Calculated properties

crystal  space group  case  method  remark  result  experiment
Ag2LiInBr2Cl4  No. 1  -  r2SCAN+D4  -  mean electronic relative permittivity 3.564; long-wavelength refractive index (mean over directions) 1.888  -
K2ZrF6  No. 162  -  DFT (LDA)  -  mean electronic relative permittivity 2.054; long-wavelength refractive index (mean over directions) 1.433; birefringence (extraordinary less ordinary index) -0.002  K2ZrF6 (monoclinic, C2/c): refractive index 1.455 (at 589 nm)
YScInGaN4  No. 6  -  DFT-PBEsol  -  mean electronic relative permittivity 7.095; long-wavelength refractive index (mean over directions) 2.664  -
Rb2Na2ZrS3Se  No. 1  -  DFT-PBEsol  -  mean electronic relative permittivity 3.170; long-wavelength refractive index (mean over directions) 1.780  -
Cs2Zn2SnTe4  No. 12  at the lattice parameters of Cs2Cd2SnTe4  DFT-PBEsol  doubtful  mean electronic relative permittivity 8.452; long-wavelength refractive index (mean over directions) 2.907  -
Zn3In2Se6  No. 146  -  N12  doubtful  mean electronic relative permittivity 7.569; long-wavelength refractive index (mean over directions) 2.751  -
Mg2CuInS4  No. 121  -  DFT (r2SCAN)  -  mean electronic relative permittivity 5.423; long-wavelength refractive index (mean over directions) 2.329  -
Ba2Ag5YSe5S  Cm  -  DFT-PBEsol  doubtful  mean electronic relative permittivity 8.683; long-wavelength refractive index (mean over directions) 2.947  -
Cs4AgAuPAs  No. 8  -  DFT (r2SCAN)  doubtful  mean electronic relative permittivity 6.225; long-wavelength refractive index (mean over directions) 2.495  -
Na2CuPS4  No. 82  -  DFT (LDA)  -  mean electronic relative permittivity 5.883; long-wavelength refractive index (mean over directions) 2.425; birefringence (extraordinary less ordinary index) -0.097  -
BaZrAsPO8  No. 8  -  EV93  -  mean electronic relative permittivity 3.071; long-wavelength refractive index (mean over directions) 1.752  -
wurtzite BeO  No. 186  +2% axial strain along [1-100] at fixed cross-section  DFT (LDA)  -  mean electronic relative permittivity 3.120; long-wavelength refractive index (mean over directions) 1.766  unstrained BeO (P63mc): electronic permittivity 2.95 (square of refractive index); unstrained BeO (bromellite (wurtzite type), P63mc): refractive index 1.719 (at 589 nm)
Mg2Zn2TeS3  No. 8  -  DFT-PBEsol  doubtful  mean electronic relative permittivity 5.688; long-wavelength refractive index (mean over directions) 2.385  -
K5AuI3Br  No. 8  -  DFT (r2SCAN)  -  mean electronic relative permittivity 2.864; long-wavelength refractive index (mean over directions) 1.692  -
Au3Al2RhS6  No. 12  -  DFT-PBEsol  -  mean electronic relative permittivity 10.14; long-wavelength refractive index (mean over directions) 3.185  -
YLuPAsO8  I-4m2  -  DFT (LDA)  -  mean electronic relative permittivity 3.494; long-wavelength refractive index (mean over directions) 1.869; birefringence (extraordinary less ordinary index) 0.108  -
Rb2CdSnCl6  No. 148  -  DFT-PBEsol  -  mean electronic relative permittivity 3.849; long-wavelength refractive index (mean over directions) 1.962  -
Cd2AlPO2  No. 36  -  DFT (r2SCAN)  doubtful  mean electronic relative permittivity 6.263; long-wavelength refractive index (mean over directions) 2.503  -
LiCu3TiTe4  No. 215  biaxial ε∥ = +3%, (111) plane  HLE16  -  mean electronic relative permittivity 6.810; long-wavelength refractive index (mean over directions) 2.610  -
SrZrO3  No. 12  -  DFT (r2SCAN)  -  mean electronic relative permittivity 3.749; long-wavelength refractive index (mean over directions) 1.936  -
Li2ZnSiS4  No. 82  -  r2SCAN+D3(BJ)-ATM  -  mean electronic relative permittivity 4.364; long-wavelength refractive index (mean over directions) 2.089; birefringence (extraordinary less ordinary index) 0.055  -
Al3InN4  No. 215  -  N12  -  mean electronic relative permittivity 5.199; long-wavelength refractive index (mean over directions) 2.280; birefringence (extraordinary less ordinary index) 0.000  -
2H-SiC  -  biaxial ε∥ = +1.6%, (11-20) plane  DFT (LDA)  -  mean electronic relative permittivity 7.146; long-wavelength refractive index (mean over directions) 2.673  unstrained SiC (2H, P63mc): electronic permittivity 6.84 (along c), refractive index 2.6686 (at 500 nm)
RbK2TaSe4  No. 121  -  DFT-PBEsol  -  mean electronic relative permittivity 3.824; long-wavelength refractive index (mean over directions) 1.956; birefringence (extraordinary less ordinary index) -0.028  -
Ca2Hf3O8  No. 12  -  DFT (r2SCAN)  -  mean electronic relative permittivity 3.600; long-wavelength refractive index (mean over directions) 1.897  -
B2Al4P3As3  No. 156  -  DFT (r2SCAN)  doubtful  mean electronic relative permittivity 8.878; long-wavelength refractive index (mean over directions) 2.980  -
Mg2AgInSe4  No. 121  -  DFT-PBEsol  doubtful  mean electronic relative permittivity 6.709; mean lattice thermal conductivity at 300 K 2.281 W/(m K); lattice thermal conductivity across the c axis at 300 K 2.393 W/(m K); lattice thermal conductivity along the c axis at 300 K 2.057 W/(m K); mean lattice thermal conductivity at 300 K with a single isotope of each element 2.304 W/(m K); long-wavelength refractive index (mean over directions) 2.590  -
Na2BeS2  Ibam  -  DFT-PBEsol  -  mean electronic relative permittivity 4.073; long-wavelength refractive index (mean over directions) 2.018  -
Cu2GaAlTe4  No. 82  -  DFT (r2SCAN)  doubtful  mean electronic relative permittivity 10.04; mean lattice thermal conductivity at 300 K 11.26 W/(m K); lattice thermal conductivity across the c axis at 300 K 11.15 W/(m K); lattice thermal conductivity along the c axis at 300 K 11.47 W/(m K); mean lattice thermal conductivity at 300 K with a single isotope of each element 11.51 W/(m K); long-wavelength refractive index (mean over directions) 3.169  -
Sr2MgTeO6  C2/m  -  r2SCAN+D3(BJ)-ATM  -  mean electronic relative permittivity 3.457; long-wavelength refractive index (mean over directions) 1.859  -
CdHgC4N4Se4  No. 82  -  DFT (r2SCAN)  -  mean electronic relative permittivity 3.568; long-wavelength refractive index (mean over directions) 1.889; birefringence (extraordinary less ordinary index) -0.135  -
Li2Ba2ZrS5  C2/m  +0.5% biaxial strain in the (001) plane  DFT-PBEsol  doubtful  mean electronic relative permittivity 6.234; long-wavelength refractive index (mean over directions) 2.497  -